glassy InGaZnO4, Ga atom (bonded to 4 O; 3.43 Å from the defect) at an O vacancy (charge +2; the missing O was bonded to 1 In, 1 Ga and 2 Zn; nearest metals Zn at 1.9 Å, Ga at 2.4 Å, Zn at 2.5 Å, In at 2.6 Å and Ga at 3.4 Å)
functional: LAK on r2SCAN geometries
remark: such values missed their lab check; a learned potential made the glass; includes a lasting rearrangement of the glass
⁷¹Ga quadrupole coupling C_Q (eQV_zz/h): -16.3 MHz